DFT results

TaN (space group No. 187), (10-10) cleavage through a layer of substitutional Si on Ta sites, WC structure type, 2.95 Si/nm² = 1 per 4 primitive 2D cells, no net cell charge, interplanar spacing at the cut 1.70 Å, terminations N and Ta on the two faces | PBEsol on rescaled r2SCAN geometries (remark: not checked against measurements; may be of another magnetic state) | change in rigid work of separation per Si atom relative to the pure crystal -3.00 eV | critical stress σc for rigid cleavage, estimated at the r²SCAN peak-stress opening 46.2 GPa | relative shift of the maximum traction from the pure-crystal value, estimated at the opening of maximum traction in r2SCAN -26.7 %